First-principles data

Formula  System  Method  Remark  S 2p initial-state CLS vs. S_Si (q = 0) [eV]
silicon-I  sulfur–chlorine defect pair (S_Si–Clᵢ), charge +1, atom: S with 6 Si at 2.30 to 2.96 Å and 1 Cl at 2.63 Å, part of the defect  r2SCAN ΔSCF  such values missed their lab check, which had only other elements; one k-point can split like atoms by about 0.3 eV  -0.15